{"compound": "fluorite-type Sn2Pt", "space_group": "Fm-3m, no. 225", "method": "PBEsol", "softest optical mode frequency at q = 0 (negative if unstable) [1/cm]": 130.2, "electron-phonon mass enhancement parameter λ": 0.347, "electron mean free path at room temperature [nm]": 13.21}
{"compound": "wurtzite InSb", "system": "uniaxially strained by +0.75% along [0001]", "method": "PBEsol", "softest optical mode frequency at q = 0 (negative if unstable) [1/cm]": 29.10}
{"compound": "PdMg5", "space_group": "P4/mmm, no. 123", "method": "MACE-MPA-0 (machine-learned potential)", "softest optical mode frequency at q = 0 (negative if unstable) [1/cm]": 82.22}
{"compound": "Si4C3Ge", "space_group": "Pmm2, no. 25", "system": "+2% biaxial strain parallel to (001)", "method": "PBEsol", "softest optical mode frequency at q = 0 (negative if unstable) [1/cm]": 139.3}
{"compound": "LaHfCu2", "space_group": "P4/mmm", "method": "r2SCAN", "softest optical mode frequency at q = 0 (negative if unstable) [1/cm]": 62.85}
{"compound": "BaCaIrAgN", "space_group": "Imma", "system": "+0.5% biaxial strain in the (001) plane", "method": "HSE06", "softest optical mode frequency at q = 0 (negative if unstable) [1/cm]": 18.37}
{"compound": "B3AlP3As", "space_group": "Amm2", "system": "at 1.5 GPa", "method": "SevenNet-l3i5 (machine-learned potential)", "softest optical mode frequency at q = 0 (negative if unstable) [1/cm]": 87.96}
{"compound": "Ga2SSe2", "space_group": "I4_1md, no. 109", "method": "PBEsol", "softest optical mode frequency at q = 0 (negative if unstable) [1/cm]": 53.99, "direction-averaged optical dielectric constant": 5.812, "orientation-averaged phonon thermal conductivity at room temperature [W/(m K)]": 2.022, "lattice thermal conductivity perpendicular to the c axis at room temperature [W/(m K)]": 2.152, "lattice thermal conductivity κ_L along c at room temperature [W/(m K)]": 1.760, "isotopically pure lattice thermal conductivity κ_pure at room temperature, averaged over x, y and z [W/(m K)]": 2.037}